{"compound": "CaAuSb", "space_group": "P63/mmc", "method": "r2SCAN+rVV10", "net spin moment [μ_B/atom]": 0.0}
{"compound": "CaIr2Ge2 (calcium iridium germanide)", "space_group": "I4/mmm, No. 139", "method": "r2SCAN+rVV10", "energy width of the hyperbolic regime [eV]": 0.00, "CIELAB chroma C*_ab": 9, "lightness in CIE L*a*b* colour space": 72, "CIE a*": -3, "b*": 8, "smallest principal value of ħω_p [eV]": 3.89}
{"compound": "Cu2SrGeSe4", "space_group": "Ama2, No. 40", "method": "r2SCAN+rVV10", "formation energy [eV per atom]": -0.8}
{"compound": "YbCuBi intermetallic", "space_group": "P6_3mc, No. 186", "method": "r²SCAN", "mean atomic volume [Å3/atom]": 23}
{"compound": "BeTe (beryllium telluride)", "space_group": "P4/nmm, No. 129", "method": "HSE06+D3", "mean atomic volume [Å3/atom]": 22}
{"compound": "Lu4PNCl4", "space_group": "P-3m1, No. 164", "method": "r2SCAN+rVV10", "net spin moment [μ_B/atom]": 0.0}
{"compound": "TlSbS2", "space_group": "Cm, No. 8", "method": "r²SCAN", "conduction-band density of states effective mass [m₀]": 0.22, "lightest principal electron mass [m₀]": 0.18, "electron effective mass in the heaviest direction [m₀]": 0.38, "CB to CB+1 separation ΔE at the CBM k-point [eV]": 1.48, "m*_DOS,h [m₀]": 0.29, "lowest hole effective mass in any crystal direction [m₀]": 0.23}
{"compound": "BiSbAs", "space_group": "P3m1, No. 156", "method": "r2SCAN+rVV10", "formation energy [eV per atom]": 0.0}
{"compound": "CsIO3", "space_group": "R3m, No. 160", "method": "at 0 K, r2SCAN", "max. clamped EO coefficient r_ij [pm/V]": 4.66, "maximum clamped electro-optic figure of merit n³r [pm/V]": 25.9, "maximum clamped n³r/ε (ε along the applied field) [pm/V]": 4.20}
{"compound": "AgMoO6As", "space_group": "Pna2_1, No. 33", "method": "r²SCAN", "theoretical Kane energy E_P of the lowest direct interband transition [eV]": 0.03}
{"compound": "ZrGeSb", "space_group": "Pnma, No. 62", "method": "PBEsol", "formation energy [eV per atom]": -0.6}
{"compound": "SnAs2S", "space_group": "Pmn2_1, No. 31", "system": "gap: HSE06, wavelength: 589, thickness: 500", "method": "r2SCAN+rVV10 with independent particles and HSE06's gap, at long wavelengths", "n(0) (IPA)": 3.74, "long-wavelength birefringence in the independent-particle approximation": 0.315}
{"compound": "LiRh3 intermetallic", "space_group": "Imm2, No. 44", "method": "anisotropic Eliashberg theory in PBEsol", "superconducting critical temperature T_c (anisotropic Migdal–Eliashberg) [K]": 0.4}
{"compound": "MgPt5Se (magnesium platinum selenide)", "space_group": "P4/mmm, No. 123", "method": "r²SCAN", "mean atomic volume [Å3/atom]": 16}
{"compound": "TiGeTe", "space_group": "P4/nmm", "method": "r²SCAN", "ρ(300 K) for 8 nm × 8 nm wire from r2SCAN [μΩ cm]": 34.5}
{"compound": "SrZrN2 (strontium zirconium nitride)", "space_group": "R-3m, No. 166", "method": "r²SCAN", "conduction-band density of states effective mass [m₀]": 0.79, "lightest principal electron mass [m₀]": 0.28, "electron effective mass in the heaviest direction [m₀]": 0.30, "CB to CB+1 separation ΔE at the CBM k-point [eV]": 4.46, "m*_DOS,h [m₀]": 0.96, "lowest hole effective mass in any crystal direction [m₀]": 0.44}
{"compound": "LiSrBi intermetallic", "space_group": "P6_3/mmc, No. 194", "method": "r2SCAN+rVV10", "m_e* [m₀]": 0.37}
{"compound": "GeCl2", "space_group": "Pnma, No. 62", "method": "the Bethe-Salpeter equation (on r2SCAN's bands)", "total oscillator strength of the lowest bright exciton [per nm³]": 0.16, "exciton singlet–triplet splitting [meV]": 315.9, "lowest singlet exciton binding energy from the Bethe–Salpeter equation [eV]": 0.579, "energy of the first bright exciton relative to the lowest singlet exciton [meV]": 181}
{"compound": "BeTiO3 (beryllium titanium oxide)", "space_group": "R3c, No. 161", "method": "r²SCAN", "high-frequency relative permittivity": 5.51, "min ω_opt(Γ) [cm^-1]": 137, "wavenumber of the highest vibrational mode at the Brillouin zone center with TO–LO splitting [cm^-1]": 1050}
{"compound": "CsHBr2", "space_group": "I4/mcm", "method": "r2SCAN+rVV10", "net spin moment [μ_B/atom]": 0.0}
{"compound": "KNaH2 (potassium sodium hydride)", "space_group": "I4_1/amd, No. 141", "method": "rev-vdW-DF2", "net spin moment [μ_B/atom]": 0.0}
{"compound": "ZrNbGe (zirconium niobium germanide)", "space_group": "I4/mmm, No. 139", "method": "r²SCAN", "net spin moment [μ_B/atom]": 0.0}
{"compound": "SbF3", "space_group": "Aea2, No. 41", "method": "r²SCAN", "high-frequency relative permittivity": 2.72, "min ω_opt(Γ) [cm^-1]": 26, "wavenumber of the highest vibrational mode at the Brillouin zone center with TO–LO splitting [cm^-1]": 607}
{"compound": "ferroelectric TaLiO3", "space_group": "R3c, No. 161", "system": "(11-20) facet", "method": "r²SCAN", "remark": "perhaps lowered by a distortion", "specific surface energy [J m-2]": 1.4}
{"compound": "LuIrC (lutetium iridium carbide)", "space_group": "P4/mmm, No. 123", "method": "r2SCAN+rVV10", "formation energy [eV per atom]": -0.6}
{"compound": "LuGaC (lutetium gallium carbide)", "space_group": "Cmcm, No. 63", "method": "r2SCAN, from the Fermi surface", "average Drude plasma frequency [eV]": 2.84}
{"compound": "rhombohedral BiI3", "space_group": "R-3, No. 148", "method": "r2SCAN+D4", "conduction-band density of states effective mass [m₀]": 1.82, "closest approach in energy of the next band to the lowest conduction band in the vicinity of the CBM [eV]": 0.10, "lightest principal electron mass [m₀]": 0.69, "electron effective mass in the heaviest direction [m₀]": 3.20, "CB to CB+1 separation ΔE at the CBM k-point [eV]": 0.34, "m*_DOS,h [m₀]": 7.41}
{"compound": "NaBe2(BO3)F2", "space_group": "Cc", "system": "gap: HSE06, wavelength: 589, thickness: 500", "method": "r2SCAN+rVV10", "theoretical Kane energy E_P of the lowest direct interband transition [eV]": 0.00}
{"compound": "NaSbB2O6", "space_group": "R-3, No. 148", "method": "r²SCAN", "D_calc [g/cm3]": 4.08, "E_coh per atom [eV per atom]": 5.51}
{"compound": "NaBaIrH6 (sodium barium iridium hydride)", "space_group": "F-43m, No. 216", "method": "r²SCAN", "high-frequency relative permittivity": 3.47, "min ω_opt(Γ) [cm^-1]": 102, "wavenumber of the highest vibrational mode at the Brillouin zone center with TO–LO splitting [cm^-1]": 2039, "average polar-mode frequency ⟨ω⟩ [cm^-1]": 107}
{"compound": "Ti2Al6SiC", "space_group": "R-3m", "method": "r²SCAN", "flat-surface solar absorptance [%]": 19, "−ε′/ε″ (532 nm)": 1.15, "reflectance at 532 nm [%]": 82, "visible light transmittance of a film 10 nm thick [%]": 9, "ΔR between polarizations at 532 nm [points]": 7}
{"compound": "YbPdAl", "space_group": "Pnma", "method": "PBEsol, Reuss's bound at 300 K", "bulk modulus in the Reuss approximation at room temperature calculated with the PBEsol functional [GPa]": 84.8}